Q: What does HSE06 give for Ag₂CuF₄ [Cmce, orthorhombic] (biaxial ε_∥ = -0.5%, (001) plane)?
A: The largest spin moment on one atom is 0.767 μB.

Q: What does TASK give for SbCr₂AlO₆ [R3, rhombohedral] (remark: doubtful)?
A: The hole mass (harmonic mean over directions) is 1.769 m_e.

Q: What does PBEsol give for TlAgCdS₂ [P2/c, monoclinic]?
A: The computed band gap is 0.93 eV.

Q: What does LDA give for Bi₂S₂Te [Immm, orthorhombic]?
A: The computed band gap is 0.66 eV.

Q: What does PET-OMat-S (machine-learned potential) give for IrNi₅Cu₄ [P4/mmm, tetragonal] (remark: without LO-TO splitting)?
A: The top optical phonon is 277 cm⁻¹.

Q: What does r²SCAN give for TaMo₃Ru₁₀Co₂ [I4/mmm, tetragonal] (P = 5 GPa)?
A: The volume is 13.5 Å³ per atom.

Task: estimate the PBEsol result for GdZnAsO [P4/nmm, tetragonal].
Answer: largest spin moment on one atom 6.762 μB

Task: estimate the r2SCAN+rVV10 result for Ba₂VO₃H [Immm, orthorhombic].
Answer: computed band gap 1.07 eV

Task: estimate the HSEsol result for Sc₂CI₂ [R3̄m, rhombohedral] (R3̄m symmetry prior to optimization) (remark: doubtful: it includes the strain energy of another functional's geometry).
Answer: energy relative to the P-3m1 structure 0.45 meV/atom

Task: estimate the PET-MAD-S 1.6 (machine-learned potential) result for In₂Al₄P₅Sb [P3m1, trigonal] (biaxial ε_∥ = +1.5%, (101̄0) plane).
Answer: energy relative to the unstrained cell 4.497 meV/atom and mean in-plane stress, positive in tension 1.986 GPa

Q: What does optB88-vdW give for Ba₂CuP₂ [Cmc2₁, orthorhombic] (+4.5% [100]/[001] shear strain)?
A: The density of states within about 0.2 eV of the Fermi level is 0.614 states/eV per atom.

Q: What does PET-OMat-S (machine-learned potential) give for Pb₅MgSe₃Te₃ [P3m1, trigonal] ((112̄0) in-plane biaxial strain of -4.5%, no out-of-plane cell relaxation)?
A: The energy relative to the unstrained cell is 43.38 meV/atom and the mean in-plane stress, positive in tension is -5.565 GPa.

Task: estimate the r²SCAN result for IrCo₂AgAl₄ [C2/m, monoclinic] (atomic ordering with C2/m symmetry).
Answer: computed band gap 0.00 eV

Task: estimate the r²SCAN result for Pd₄Pt₄Si₃Ge [I4mm, tetragonal].
Answer: computed band gap 0.00 eV

Q: What does PBEsol+D3(BJ) give for RbMgBiCl₆ [P312, trigonal] (remark: doubtful: it relaxed to a cell whose proportions differ from the given one's by over 8%)?
A: The volume is 29.9 Å³ per atom.

Task: estimate the r²SCAN result for Cs4SnO4 [C2/m].
Answer: density 5.064 g/cm³, mean distance to the nearest neighbour 2.447 Å, lattice constant a 10.55 Å, lattice constant b 6.893 Å, lattice constant c 6.804 Å and β of the conventional cell 108.8 °

Q: What does PBEsol give for Co₂AuSn₄ [R3̄m, rhombohedral] (P = 5 GPa)?
A: The density of states within about 0.2 eV of the Fermi level is 0.472 states/eV per atom.

Q: What does rev-vdW-DF2 give for HfTaSnS₆ [Cm, monoclinic]?
A: The density is 5.702 g/cm³, the mean distance to the nearest neighbour is 2.501 Å, the lattice constant a is 13.19 Å, the lattice constant b is 3.541 Å, the lattice constant c is 8.604 Å and the β of the conventional cell is 103.7 °.

Task: estimate the HSE06 result for PdAgCuSe₄ [Imma, orthorhombic].
Answer: density of states within about 0.4 eV of the Fermi level 0.313 states/eV per atom

Q: What does LDA give for Rh₇Au₂ [P3̄1m, trigonal]?
A: The energy of formation is 0.14 eV per atom.

Task: estimate the r2SCAN+D3(BJ) result for potassium tetratitanate [C2/m, monoclinic] (P = 4 GPa).
Answer: volume 12.5 Å³ per atom

Task: estimate the PET-OMat-S (machine-learned potential) result for Hf₃Ti₃Ni₄Zn₂ [I4/mmm, tetragonal] (ordered I4/mmm structure with 100% unlike-atom pairs).
Answer: volume 15.5 Å³ per atom

Q: What does r²SCAN give for SrTeWO6 [P3]?
A: The energy of formation is -2.22 eV per atom.

Q: What does r²SCAN give for CaNi2Pd2Pb6 [Amm2]?
A: The volume is 22.7 Å³ per atom.